* clean TiN(100) surface, reaction MoOF4 → MoOF3* + F* at a full inhibitor layer of butanethiol (bound by BuSH → C4H9S* + ½ H2; 5.6 per nm²), lateral cell area: 1.78 nm²: r2SCAN+rVV10 (remark: not checked against measurements; other bonds change too; the inhibitors move aside, over an unknown barrier; the reference layer relaxed to a lower form; the top may be a constrained point on the way into the layer) energy of the transition state with respect to the separated reactants 0.52 eV, shift of the transition-state energy by the inhibitor, inhibited less uninhibited surface, each at its best site 4.57 eV
* Cu2O(100) with 5.6 bridging OH per nm² (a model of copper's native oxide), reaction O-H* + Ru(tmm)(CO)3 → O-Ru(CO)3(tmm·H)* (Ru(tmm)(CO)3 = tricarbonyl(trimethylenemethane)ruthenium) at a full inhibitor layer of bis(dimethylamino)dimethylsilane (bound by SiMe2(NMe2)2 + H* → SiC4H12N* + C2H7N; 1.4 per nm²), 1.43 nm² cell: optB88-vdW//r2SCAN+rVV10 (remark: not checked against measurements) energy of the transition state with respect to the separated reactants 0.72 eV, activation barrier from the adsorbed state 1.48 eV, shift of the transition-state energy by the inhibitor, inhibited less uninhibited surface, each at its best site 0.55 eV, reaction energy with the products still adsorbed, referenced to the separated reactants 0.15 eV
* amorphous SiO₂ with 4.1×10¹⁴ OH/cm², reaction O-H* + Ru(PhEt)(Et-chd) → O-Ru(PhEt)(Et-chd·H)* (Ru(PhEt)(Et-chd) = (1-ethyl-1,4-cyclohexadiene)(ethylbenzene)ruthenium) at a full inhibitor layer of (dimethylamino)trimethylsilane (bound by SiMe3(NMe2) + H* → SiC3H9* + C2H7N; 2.8 per nm²), less one molecule per cell,, lateral cell area: 1.45 nm²: HSE06-D3(BJ)//r2SCAN+rVV10 (remark: not checked against measurements; an unconfirmed saddle; one patch of a glass that a learned potential made; the slab has a lower form) energy of the transition state with respect to the separated reactants 0.22 eV, activation barrier from the adsorbed state 1.16 eV, shift of the transition-state energy by the inhibitor, inhibited less uninhibited surface, each at its best site 1.03 eV
* bare Cu(111), reaction RuO4 → RuO3* + O* at a full inhibitor layer of 3-hexyne (bound by hexyne → C6H9* + ½ H2; 2.7 per nm²), 1.48 nm² cell: optB88-vdW//r2SCAN+rVV10 (remark: not checked against measurements; the inhibitors move aside, over an unknown barrier) energy of the transition state with respect to the separated reactants -2.19 eV, activation barrier from the adsorbed state 0.63 eV, shift of the transition-state energy by the inhibitor, inhibited less uninhibited surface, each at its best site -0.29 eV, reaction energy with the products still adsorbed, referenced to the separated reactants -2.42 eV
* pristine Ru(0001), reaction [CH3S]* + Ru(tmm)(CO)3 → [CH3S]Ru(tmm)(CO)2* + CO (Ru(tmm)(CO)3 = tricarbonyl(trimethylenemethane)ruthenium) at a full inhibitor layer of methanethiol (bound by MeSH → CH3S* + ½ H2; 6.3 per nm²), less one molecule per cell,, lateral cell area: 1.57 nm²: optB88-vdW//r2SCAN+rVV10 (remark: not checked against measurements; a spectator ligand has slipped on or left its metal; from a constrained structure, not a true saddle) energy of the transition state with respect to the separated reactants -0.02 eV, activation barrier from the adsorbed state 0.67 eV
* pristine W(110), reaction Hf(NMe2)4 → C8H23HfN4* + H* (by C-H scission; Hf(NMe2)4 = tetrakis(dimethylamido)hafnium) at a full inhibitor layer of 3-hexyne (bound by hexyne → C6H9* + ½ H2; 3.4 per nm²), less one molecule per cell,, lateral cell area: 1.48 nm²: rev-vdW-DF2//r2SCAN+rVV10 (remark: not checked against measurements) energy of the transition state with respect to the separated reactants 0.07 eV, activation barrier from the adsorbed state 0.80 eV, shift of the transition-state energy by the inhibitor, inhibited less uninhibited surface, each at its best site 3.11 eV, reaction energy with the products still adsorbed, referenced to the separated reactants -0.52 eV
* a-Si₃N₄ with an areal density of 4.3 per nm² for NH₂ and 4.3 per nm² for NH, reaction [C3H4F3S]* + MoO2Cl2 → Cl* + [C3H4F3S]MoO2Cl at a full inhibitor layer of CF3C2H4SH (bound by CF3C2H4SH + NH2* → C3H4SF3* + NH3; 3.4 per nm²), lateral cell area: 1.16 nm²: r2SCAN+rVV10 (remark: not checked against measurements; from a constrained structure, not a true saddle; its edge-sharing tetrahedra may be unusually reactive; one patch of a glass that a learned potential made; the slab has a lower form; the true top may be higher) energy of the transition state with respect to the separated reactants -0.27 eV, activation barrier from the adsorbed state 0.28 eV
* a-GeS₂, reaction Ge-S + HF → Ge-F + H-S of one molecule with one Ge-S bond, attack on the Ge of an GeS2 unit at one 2.35 Å bond chosen for a low saddle point, leaving S shared by 2 Ge with a bridging angle of 83°: r2SCAN on r2SCAN+rVV10 geometries (remark: barely checked against measurements; a learned potential made the glass; probably about 0.2 eV too low, to judge by coupled cluster on molecules; the attacked bond doesn't fully break) ETS (vs. free gas + empty glass) 0.15 eV, activation energy relative to the molecule's lowest-energy state next to the bond 0.31 eV